{"formula": "β-Ga2O3 (C2/m) with Nb on 8.33% of the Ga sites (3.2×10²¹ cm⁻³)", "case": "periodic array of neutral dopants, site beside 6 O, at the undoped r2SCAN lattice, site symmetry m, no spin-orbit coupling", "xc": "r2SCAN", "remark": "not checked against measurements; dopant states pin the Fermi level, so the carrier count is an estimate", "mean energy of the minority-spin Nb d level in the conduction band (above the valence band edge) [eV]": 5.79, "bottom of the minority-spin Nb d level in the conduction band (above the valence band edge) [eV]": 5.34, "top of the minority-spin Nb d level in the conduction band (above the valence band edge) [eV]": 6.29, "degree of filling of the minority-spin niobium d impurity level lying in the conduction band [%]": 0.0, "share on Nb of the minority-spin Nb d level in the conduction band [%]": 66}
{"formula": "InGaZnO4 (R3m) with Nb on 25% of the Ga sites (3.1×10²¹ cm⁻³)", "case": "crystal with Ga and Zn in separate layers, periodic array of neutral dopants, at the undoped r2SCAN lattice, site symmetry m, no spin-orbit coupling", "xc": "TASK on r²SCAN geometries", "remark": "not checked against measurements; another form is close in energy, and other methods may prefer it; its carriers are neither clearly free nor bound", "mean energy of the minority-spin Nb d level in the conduction band (above the valence band edge) [eV]": 5.83, "bottom of the minority-spin Nb d level in the conduction band (above the valence band edge) [eV]": 5.26, "top of the minority-spin Nb d level in the conduction band (above the valence band edge) [eV]": 6.78, "degree of filling of the minority-spin niobium d impurity level lying in the conduction band [%]": 0.0, "share on Nb of the minority-spin Nb d level in the conduction band [%]": 63}